Calculated properties

We ran hybrid DFT (HSE06) on W on the Mo sublattice in 2D Janus MoSSe (2H, free-standing monolayer) and found that its most stable charge with Fermi level in mid gap is 0.00 e and its only stable charge is 0.00 e.
We ran harmonic transition-state theory on rev-vdW-DF2 on the reaction PH3* → PH2* + H* on Rh(111) (remark: this method missed its lab check on barriers; the saddle is mainly another motion than the bond's breaking) and found that its log10 of the forward rate constant in s⁻¹ (200 °C) is 11.1, its log10 of the forward rate constant in s⁻¹ (300 °C) is 11.3, its log10 of the forward rate constant in s⁻¹ (400 °C) is 11.4, its log10 of the backward rate constant in s⁻¹ (300 °C, per site at unit coverages) is 4.5 and its log10 of the reaction probability per collision from the gas (300 °C) is 0.0.
When the reaction SiH3CH3(g) → SiH2CH3* + H* (dissociative adsorption) at the two atoms of one dimer (bare Ge and bare Ge) on 2×1 reconstruction of the clean Ge(001) surface (surface supercell of 2.56 nm²) is calculated with transition-state theory on r2SCAN+rVV10 (remark: this method missed its lab check on barriers), the log10 of the rate of crossing the barrier in s⁻¹ (from the gas at 1 Torr, per free site, 300 °C) is 0.8, the log10 of the rate of crossing the barrier in s⁻¹ (from the gas at 1 Torr, per free site, 400 °C) is 1.0, the log10 of the rate of crossing the barrier in s⁻¹ (from the gas at 1 Torr, per free site, 500 °C) is 1.2, the log10 of the rate constant of crossing the barrier in s⁻¹ (from the adsorbed state, 300 °C) is 7.3, the log10 of the rate constant of crossing the barrier in s⁻¹ (from the adsorbed state, 400 °C) is 8.0 and the log10 of the rate constant of crossing the barrier in s⁻¹ (from the adsorbed state, 500 °C) is 8.6.
When gaseous AsCl2(SH)⁻ (doublet, anion of: dichloro(sulfanyl)arsine) is calculated with ωB97X-D3(BJ), the shortest As-Cl distance (center to ligand) is 2.417 Å, the longest As-Cl distance (center to ligand) is 2.521 Å, the As-S distance is 2.225 Å, the Cl-As-Cl angle is 176 degrees, the smallest Cl-As-S angle is 86 degrees and the largest Cl-As-S angle is 90 degrees.